Br$_{7}$Cs$_{2}$Fe$_{2}$ (space group Cm) by r²SCAN+U+rVV10 -> density of states effective mass for electrons 9.9 m0, 300 K effective density of conduction-band states N$_{C}$ 7.8e+20 cm^-3, spacing of the two lowest conduction bands in the spin channel of the CBM 0.15 eV, energy separation to the opposite-spin conduction band minimum 2.66 eV, effective hole mass for density of states calculations 13 m0, effective valence band density of states (300 K) 1.1e+21 cm^-3